First-principles data

crystal & case & method & remark & initial-state O 1s chemical shift referenced to the substrate signal [eV] \\
\hline
clean (0001) surface of hexagonal La$_2$O$_3$ & O atom (in OH; bonded to H, and to 2 La of the surface; accepting an H bond from O) of reacted H2O2 (split into 2 × OH (on La)), θ = 0.83 nm⁻² & r²SCAN ΔSCF on r²SCAN+rVV10 geometries & its lab check passed, but had no case like this; the substrate's O line converged slowly; other products may be lower & 0.53 \\